With DFT (LDA), we obtain for a neutral vanadium monovacancy (v_V) (site 2 of 4) in TiTa3V8 [P3m1, no. 156] (36-atom cell) an electronic density of states near the Fermi level (within about 0.4 eV) of 1.222 states/eV per atom.

Calculations on La4PdSeSO [P-1] with DFT-r2SCAN yield an electronic density of states near the Fermi level (within about 0.4 eV) of 0.560 states/eV per atom.

Calculations on Sc4RuAg3 [P4/mmm, no. 123] with DFT-PBEsol yield a stiffness matrix element C33 of 124.1 GPa, a stiffness matrix element C44 of 47.96 GPa, a Voigt-Reuss-Hill Poisson ratio ν_VRH of 0.332, an isotropic aggregate V_P of 4.776 km/s, a transverse acoustic velocity v_T in polycrystalline form of 2.397 km/s and a Debye temperature from elastic constants of 303.0 K.

With DFT-r2SCAN, we obtain for a neutral N interstitial in Sc3InAl2N6 [Pmmm] (48-atom cell) a net μ_spin per cell of 1 Bohr magnetons and a largest single-site spin moment (m_max) of 0.213 Bohr magnetons.

Calculations on YNb2Ru3(1 1 0) [P4/mmm, no. 123] (8.9 Å film) with DFT-HSE06 yield a work function of 4.07 eV.

With DFT (LDA), we obtain for CdHg2ZnS4(1 0 0) [I-42m, no. 121] (14.3 Å film) a valence band maximum below the vacuum level of 6.22 eV.

Calculations on SrLa2 [P-3m1, no. 164] with DFT-HSE06 yield an electronic density of states near the Fermi level (within about 0.2 eV) of 1.066 states/eV per atom and a mean magnitude of the group velocity on the Fermi surface of 2.729 10⁵ m/s.

Calculations on a neutral Se monovacancy (V_Se) (next to 3 Bi) in Ba2Bi2Se5 [P-3m1, no. 164] (36-atom cell, from the pure elements) with DFT-r2SCAN (remark: doubtful: it includes the strain energy of another functional's geometry) yield a ΔE_f of 1.97 eV.